surface-hydroxylated (0001) α-Al2O3 (areal density of bridging OH = 15.3 nm⁻²), surface O atom (bonded to 2 Al, and to Hf of the adsorbate; 0.1 Å below the adsorbate-free surface's top heavy atom; one of 2 alike) beside the adsorbed product of the step O-H* + O-HfCl3* → (O)2HfCl2* + HCl (earlier: HfCl4 binds at O-H and loses Cl as HCl), coverage 0.73 per nm²; r2SCAN+rVV10 (remark: the product may have lower forms); shortest O–Al bond 1.83 Å; maximum O–Al bond length 1.89 Å; bond length between surface O and adsorbate Hf 1.92 Å